Computed values

PET-OMat-S+D3(BJ) (machine-learned potential) predicts that monoclinic SbAsSSe2 (C2/m, #12) (remark: doubtful: the cell and its end members may not have kept one structure) has an alloy formation enthalpy from the R-3m parent compounds Sb2SSe2 and As2SSe2 of 12.45 meV per atom.